{"formula": "amorphous In-Ga-Zn oxide (In:Ga:Zn = 2:1:1)", "case": "O atom (neighbours Ga at 1.81 Å (which has 4 O), Zn at 1.93 Å (4 O), Zn at 1.98 Å (4 O)), defect-free, quenched sample 3, 1 eV broadening, energy scale calibrated to ZnO's measured peak", "xc": "r²SCAN with half a core hole", "remark": "such values missed their lab check; a learned potential made the glass", "O K-edge XANES onset energy at σ = 0.25 Mb [eV]": 532.29, "intensity-weighted mean energy of the O K-edge absorption (528–548 eV) [eV]": 538.83, "X-ray absorption peak energy Ep (O K edge, 1st of 4 peaks) [eV]": 536.1, "photon energy of O K-edge absorption peak 2 of 4 [eV]": 538.1, "energy of the 3rd of 4 absorption maxima at the oxygen K edge [eV]": 540.4, "O K-edge NEXAFS peak position (4th of 4) [eV]": 546.8}
{"formula": "bcc Mo(110) / Mo-terminated A15 Mo3Si(001) junction", "case": "stack given from the bottom upwards, 20:6 matched surface cells, coherency strain up to 2%, azimuthal misorientation 10° between successive crystals' close-packed rows", "xc": "r²SCAN + Landauer transport", "remark": "this method missed its lab check on sharp joins of pure metals; an idealized interface; may not be converged", "ASR (area-specific resistance) [fΩ m²]": 1.42, "average electron reflection coefficient, incident from the bottom Mo [%]": 64.7, "average reflection probability of electrons arriving from the overlying Mo3Si [%]": 49.8, "area-normalised Landauer conductance, G/A [×10¹⁵ S/m²]": 0.4021}
{"formula": "alpha-MoSi2", "sg": "I4/mmm", "case": "P on Mo's site", "xc": "r2SCAN meta-GGA", "remark": "not checked against measurements", "algebraically smallest eigenvalue of Pij, the elastic dipole tensor (positive if the crystal expands) [eV]": 0.0, "middle principal value of the elastic dipole tensor Pij (positive = expands the crystal) [eV]": 13.0, "largest eigenvalue of the defect force-dipole tensor (positive when the defect expands the lattice) [eV]": 15.6}
{"formula": "interstitial H near the interface of amorphous SiO2 on amorphous InGaZnO4 (model 2)", "case": "1.5 Å into the amorphous SiO2 from interface 1, bonded to 1 O at charge +1, bonded to 1 O at charge -1", "xc": "r2SCAN meta-GGA", "remark": "one site in one model; includes a wider rearrangement of the stack; the H stays a proton, with its electrons on the stack's own atoms; its depth differs with its charge; the same calculation in HSE06 missed its lab check", "effective correlation energy U_eff at charge state 0 [eV]": -1.30}